## HfAlC₂ in P4/mmm, neutral hafnium monovacancy (VHf), supercell size: 32 atoms
r2SCAN+SOC results
density of states within about 0.4 eV of the Fermi level: 0.506 states/eV per atom

## La2InBi5 in Cmmm
PBEsol results
density of states within about 0.4 eV of the Fermi level: 0.591 states/eV per atom

## SrMgCu₂Si₂ in P3̄m1, silver substitutional on magnesium (AgMg), 1 out of 4
BLYP results
density of states within about 0.4 eV of the Fermi level: 0.406 states/eV per atom

## Ti2Pd3Te8Se2 in P3m1
HSEsol results
density of states within about 0.4 eV of the Fermi level: 0.454 states/eV per atom

## Nb₂Te in P4/nmm, iodine substitutional on tellurium (ITe), 1 out of 8
r2SCAN+D3(BJ) results
density of states within about 0.4 eV of the Fermi level: 0.649 states/eV per atom

## Zr5InPb3 in P63/mcm
r2SCAN+SOC results
density of states within about 0.4 eV of the Fermi level: 0.649 states/eV per atom

## La3CoSn in Pm-3m, Ir substituting for Co, 1 in 8
HISS results
density of states within about 0.4 eV of the Fermi level: 0.451 states/eV per atom

## Ta2Se in P4/nmm, Sb substituting for Ta (13-fold site), 6.25% Sb
r²SCAN results
remark: doubtful: the average over energy may be far from the value at the Fermi level itself, and can even change the other way
density of states within about 0.4 eV of the Fermi level: 0.428 states/eV per atom

## TiTaAlC in P6̄m2, sulfur substitutional on carbon (SC), 1 out of 8
rMS-RPBEl results
density of states within about 0.4 eV of the Fermi level: 0.375 states/eV per atom

## Ti₅B₂Se in I4/mcm, neutral hydrogen in an interstitial position (Hᵢ), supercell size: 32 atoms
LDA results
density of states within about 0.4 eV of the Fermi level: 0.998 states/eV per atom

## Ti5Si3 in P63/mcm, Al substituting for Si, 1 in 18
HSE06 results
density of states within about 0.4 eV of the Fermi level: 0.418 states/eV per atom

## La₂NiGa₈ in Cmmm, zinc substitutional on gallium (ZnGa) (site 2 of 3), 1 out of 24
r²SCAN results
remark: doubtful: the cells may differ in a second way, such as a distortion that only some of them made, so their differences needn't come from the stated change
density of states within about 0.4 eV of the Fermi level: 0.396 states/eV per atom

## Ga₆Al₂N₅As₃ in P1
SOGGA results
density of states within about 0.4 eV of the Fermi level: 0.060 states/eV per atom

## Pd₉In₂Sb in P4/mmm, neutral indium antisite on the palladium site (InPd) (site 4 of 4), supercell size: 24 atoms
PBEsol results
density of states within about 0.4 eV of the Fermi level: 0.350 states/eV per atom

## InBi in P4/nmm, phosphorus substitutional on bismuth (PBi), 1 out of 16
HSE06 results
density of states within about 0.4 eV of the Fermi level: 0.252 states/eV per atom

## U₂RuGa₈ in P4/mmm, indium substitutional on gallium (InGa) (site 2 of 3), doped with 12.5% indium
r²SCAN results
remark: not the ground state
density of states within about 0.4 eV of the Fermi level: 0.542 states/eV per atom
spin polarisation near the Fermi level: 18.20 %
net spin moment of the cell: 4.774 μB
largest spin moment on one atom: 2.265 μB

## Sr₂Pd₄In₃Ga in P4̄m2, yttrium substitutional on strontium (YSr), 1 out of 8
SOGGA results
density of states within about 0.4 eV of the Fermi level: 0.510 states/eV per atom

## AuCuSn₂ in P3m1, indium substitutional on tin (InSn) (site 4 of 8), 1 out of 24
PBEsol results
density of states within about 0.4 eV of the Fermi level: 0.339 states/eV per atom

## TiCoAl in I4mm, neutral aluminum monovacancy (VAl), supercell size: 27 atoms
HSE12s results
density of states within about 0.4 eV of the Fermi level: 0.541 states/eV per atom

## Ir₃Cu₄Al₃ in P1̄
r²SCAN results
density of states within about 0.4 eV of the Fermi level: 0.433 states/eV per atom

## WMo₂CrN₄ in P6̄m2, neutral molybdenum monovacancy (VMo), supercell size: 32 atoms
HSE06 results
density of states within about 0.4 eV of the Fermi level: 0.380 states/eV per atom

## NbVMo₃ in C2/c, titanium substitutional on molybdenum (Ti_Mo) (next to 7 Mo, 6 Nb and 1 V), 1 out of 18
PBEsol results
density of states within about 0.4 eV of the Fermi level: 0.705 states/eV per atom

## Ba₂Ir₃O₈ in C2/m
HSE06 results
density of states within about 0.4 eV of the Fermi level: 0.228 states/eV per atom

## Ba2TiNbO6 in Fm-3m, neutral H interstitial, 30-atom cell
HSEsol results
density of states within about 0.4 eV of the Fermi level: 0.212 states/eV per atom

## AuAl in P-31m, Tl substituting for Al, 1 in 18
OFR2 results
density of states within about 0.4 eV of the Fermi level: 0.217 states/eV per atom

## Nb₆WIr in Amm2, tin substitutional on niobium (SnNb) (site 2 of 4), doped with 16.7% tin
r2SCAN+SOC results
density of states within about 0.4 eV of the Fermi level: 0.697 states/eV per atom

## Ti₂In in P6₃/mmc, neutral oxygen in an interstitial position (Oᵢ), supercell size: 36 atoms
BEEF-vdW results
density of states within about 0.4 eV of the Fermi level: 1.210 states/eV per atom

## Sc4Ru2GaSn in R-3m, neutral Sc-on-Ga antisite, 32-atom cell
PBEsol results
density of states within about 0.4 eV of the Fermi level: 0.682 states/eV per atom

## Fe₉Se₄S₄ in I4/mmm
PBEsol results
remark: doubtful
density of states within about 0.4 eV of the Fermi level: 1.041 states/eV per atom
spin polarisation near the Fermi level: -55.78 %
largest spin moment on one atom: 1.189 μB

## CaPtPdGa₂ in P4/nmm, neutral gallium antisite on the palladium site (GaPd), supercell size: 30 atoms
r²SCAN results
density of states within about 0.4 eV of the Fermi level: 0.454 states/eV per atom

## Zr₂ZnIn in P4/mmm, neutral indium antisite on the zinc site (InZn), supercell size: 32 atoms
SG4 results
density of states within about 0.4 eV of the Fermi level: 0.803 states/eV per atom

## Fe4Co4PtNi in P4mm, Mo substituting for Fe (site 1 of 4), 1 in 16
r²SCAN results
density of states within about 0.4 eV of the Fermi level: 0.509 states/eV per atom
spin polarisation near the Fermi level: -33.74 %
largest spin moment on one atom: 3.144 μB